Computed values

According to r2SCAN meta-GGA, a Ga atom (neighbours O at 1.81, 1.88 and 1.90 Å; nearest metal Zn at 2.55 Å; 2.13 Å from the defect) with the most spin in its sphere at an O vacancy holding one H (charge 0; as H on metal; the missing O was bonded to 2 Ga and 1 Zn; nearest metals Zn at 1.6 Å, Ga at 1.9 Å, Ga at 2.1 Å, Zn at 3.1 Å and Zn at 3.5 Å) in a-Ga-Zn-O (cation ratio Ga:Zn = 1:2) (remark: not checked against measurements; a learned potential made the glass; this method's Ga and In couplings were 30 to 70% too small in two measured radicals; the isotropic part lacks core polarization; this form is never the stable one in HSE06) has an a_iso for ⁶⁹Ga of 2031 MHz, a ⁶⁹Ga principal HFCC (smallest in magnitude) of 1947 MHz, a ⁶⁹Ga hyperfine principal value (intermediate in magnitude) of 1956 MHz and a principal value of A(⁶⁹Ga) with the largest magnitude of 2190 MHz.